Simulation summary

| crystal | symmetry | system | theory | remark | result | experiment |
|---|---|---|---|---|---|---|
| Bi3Al5O12 | Ia-3d | - | r²SCAN | - | bulk modulus 174 GPa | - |
| Ag15GaBP15N32 | No. 82 | - | r2SCANh | - | volume 11 Å³/atom | - |
| CaCu2TiO4 | No. 13 | - | HSE06 | - | calculated least direct gap 3.02 eV; density 4.42 g/cm³; energy above competing phases 41 meV/atom | - |
| Ni3Mn3V4O16 | No. 5 | (110) surface | r2SCAN+U | - | surface energy 0.9 J/m2 | - |
| CoNi3Ge4 | No. 6 | (001) surface | r²SCAN | on the second side of (001), next to Co and Ni | barrier to splitting gaseous H2 in r2SCAN 0.08 eV; barrier to splitting adsorbed H2 in r2SCAN 0.22 eV; transition-state energy for splitting H2 in r2SCAN 0.08 eV | - |
| Y5Ir4Ge10 | P4/mbm | (201) surface | r²SCAN | - | work function 4.2 eV | - |
| Sr2Pb5Cu2S8 | No. 66 | - | r²SCAN | - | volume 25 Å³/atom | - |
| BiMgTaO6 | No. 102 | - | r²SCAN | - | formation energy -2.2 eV/atom | - |
| YMnSi | P4/nmm | - | r²SCAN | - | formation energy -0.7 eV/atom | - |
| ZrTc4Ge2 | No. 166 | - | r²SCAN | - | bulk modulus 180 GPa | - |
| InMoF6 | R-3 | - | HSE06 | - | calculated least direct gap 3.52 eV; calculated band gap with spin-orbit coupling 3.47 eV; density 4.28 g/cm³; energy above competing phases 8 meV/atom | - |
| CaTi2Ta4N10 | Cm | compare: mixture | GGA-PBEsol | - | volume in PBEsol 11.92 Å³ per atom; formation energy in PBEsol -1.298 eV per atom | - |
| Zr8Ge8Sb2AsTe5 | Cmm2 | - | r²SCAN | - | energy above competing phases 28 meV/atom; states at Fermi level 0.21 per eV per atom | - |
| NiCuGa3 | No. 156 | - | r²SCAN | - | shear modulus 67 GPa; Young's modulus 171 GPa | - |
| Cd14O(BO3)8 | P1 | - | r²SCAN | - | net magnetic moment 0.0 μB/atom | - |
| orthorhombic Sc2W3O12 | - | - | r²SCAN | - | formation energy -2.8 eV/atom | formation enthalpy = -4657 kJ/mol |
| CsGd3Cu2O6 | No. 166 | - | r2SCAN+U+rVV10 | - | largest atomic moment 6.85 μB; magnetisation 0.00 T; lead of parallel spins over the best other order -5 meV per magnetic atom | - |
| 3R-CuInO2 | - | - | r²SCAN | - | mean surface energy of the equilibrium shape 0.88 J/m²; share of the equilibrium shape on its main form of face 84 %; flatness of the equilibrium shape 1; elongation of the equilibrium shape 1.64; sphericity of the equilibrium shape 0.83; formation energy of a 5 nm particle -1.221 eV per atom | - |
| KSrCaNF2 | No. 156 | (01-13) surface | r²SCAN | - | surface energy 0.5 J/m2 | - |
| B4As3P | No. 31 | - | r²SCAN | - | net magnetic moment 0.0 μB/atom | - |
| Ba2Pt3Ag8Cd6 | No. 166 | (10-10) surface | r²SCAN | - | surface energy 0.8 J/m2 | - |
| YZrOs4 | P63mc | - | r²SCAN | - | volume 17 Å³/atom | - |
| SnO | No. 29 | H_i | the study of a defect (r2SCAN+rVV10, against HSE06's band edges) | - | defect's formation energy in mid-gap, under the growth that favours it 1.38 eV | - |
| Nb4Ru5Sn4 | No. 215 | - | r²SCAN | - | volume 19 Å³/atom | - |